Simulation summary

silicon, Pd_{Si}, charge +1, spin 1/2, about C3v symmetry, nucleus: Si with 4 Si at 2.35 to 2.37 Å, 7.83 Å from the atom with the most spin, mean of 3 alike; HSE06 (remark: the isotropic part lacks core polarization); ²⁹Si HFC A_xx (principal value of smallest magnitude) -4.99 MHz; ²⁹Si principal hyperfine coupling constant (intermediate in magnitude) -5.25 MHz; largest-magnitude principal component of A(²⁹Si) -10.1 MHz
4H-silicon carbide, O_{C}–H_{i} pair, 4H polytype, charge 0, spin 1/2, on the quasi-cubic site of C, about C1 symmetry, nucleus: Si with 1 H at 1.74 Å and 3 C at 1.86 to 1.89 Å, with the most spin; HSE06 (remark: this charge is never the stable one; the isotropic part lacks core polarization); ²⁹Si HFC A_xx (principal value of smallest magnitude) -388 MHz; ²⁹Si principal hyperfine coupling constant (intermediate in magnitude) -391 MHz; largest-magnitude principal component of A(²⁹Si) -535 MHz